| compound | case | method | remark | result |
|---|---|---|---|---|
| amorphous In-Ga-Zn oxide (In:Ga:Zn = 1:3:6) | In atom (neighbours O at 2.02, 2.03, 2.08 and 2.12 Å; nearest metal Zn at 3.11 Å; 2.03 Å from the defect) at an O vacancy (charge +1; the missing O was bonded to 1 In, 1 Ga and 2 Zn; nearest metals Ga at 1.8 Å, In at 2.0 Å, Zn at 2.1 Å, Zn at 2.1 Å and Zn at 3.5 Å) | LAK on r2SCAN geometries | a learned potential made the glass; this form is never the stable one in HSE06 | s-orbital spin population in the atom's PAW sphere 0.007 electrons; l = 1 projected spin population in the atom's PAW augmentation sphere 0.007 electrons; on-site d spin population (PAW sphere) 0.007 electrons |
| clean Al(111) | surface Al atom (bonded to 7 Al, and to O of the adsorbate; 0.3 Å above the adsorbate-free surface's top heavy atom) beside intact adsorbed MoO2Cl2, θ = 0.91 nm⁻² | RPBE ΔSCF on r2SCAN+rVV10 geometries | its lab check passed, but had no case like this; partly dissociated, with a bond stretched by over 18%; at best metastable, as a reacted form is lower | aluminum 2p3/2 electron binding energy below the Fermi level after calibration against a single experimental peak 72.78 eV; aluminum 2p3/2 core-electron binding energy shift (ΔCEBE) from the same level in the substrate 0.13 eV |
| α-cristobalite SiO2(101) slab bearing 4.9 NH2 groups per square nanometer of surface | reaction N-H* + AlCl3 → N-AlCl2* + HCl (first ligand exchange), surface supercell of 1.63 nm² | transition-state theory on HSE06-D3(BJ)//r2SCAN+rVV10 | r2SCAN+rVV10 missed its lab check on barriers; a higher saddle may lie on the way; the products lie above the transition state; the surface is metastable, as it has a lower form | log10 of the surface reaction rate constant in s⁻¹, starting from the adsorbed state, at 100 °C -2.9; log10 of the surface reaction rate constant in s⁻¹, starting from the adsorbed state, at 200 °C 0.2; log10 of the surface reaction rate constant in s⁻¹, starting from the adsorbed state, at 300 °C 2.2; log10 of the surface reaction rate constant in s⁻¹, starting from the adsorbed state, at 400 °C 3.6 |
| aqueous cleavage of the Si-B bond of SiH2(OH)-BH3⁻ (a cluster model of boron-doped silicon) by OH⁻ | 3 extra explicit H2O, [etchant] = 1 M, direct route, no adduct | r2SCAN-D4/SMD//B3LYP-D4 | this method missed its lab check; the change with temperature is unreliable; continuum solvation is poor at so high a charge | per-bond log10 TST rate (rate in s⁻¹) for 1 M etchant at T = 80 °C -8.9 |
| gas-phase reaction In(iPr)Cl2 → InCl2 + iPr | - | a collision-limit estimate on CCSD(T)//PBE0-D3(BJ) | not checked against measurements | upper bound on log10(k∞/s⁻¹) at 200 °C -6.4; upper bound on log10(k∞/s⁻¹) at 300 °C -1.9; upper bound on log10(k∞/s⁻¹) at 400 °C 1.3 |
| SiO2 on 4H-SiC(11-20) | Si atom (bonded to 3 O at 1.62 to 1.64 Å and 1 C at 1.80 Å; bonded to the added C; 2.7 Å into the amorphous SiO2 from the interface) at interstitial C (charge -1; spin moment 1 μB; 4.5 Å into the amorphous SiO2 from the interface) in a stack | HSE06 | one small model of the interface | IAO partial charge on Si in the ground state 1.65 e |
| clean Ir(111) | Br atom (bonded to 2 Ir of the surface; one of 2 alike) of reacted SiBr4 (split into Br2Si (on Ir) and 2 × Br (on Ir)), θ = 0.98 nm⁻² | r2SCAN+rVV10 | other products may be lower | distance from Br to the nearest surface Ir atom 2.57 angstrom; longest Br–Ir(surf) bond length 2.58 angstrom; vertical distance above the highest heavy atom of the adsorbate-free surface 2.2 angstrom |
| the gas-phase dissociative ionization e⁻ + CuCl(N2) → Cu(N2)⁺ + Cl + 2 e⁻ | - | CCSD(T)//ωB97X-D3(BJ) | not checked against measurements | thermodynamic threshold (T = 0 K) 11.56 eV |